Formula, Space group, Theory, Energy above hull [meV/atom], Cohesive energy [eV/atom], Density [g/cm³], Formation energy with spin-orbit coupling [eV/atom]
PaLiCs₂Se₄, "P2/m, monoclinic", r2SCAN+rVV10, 31, 4.14, 5.43, -1.544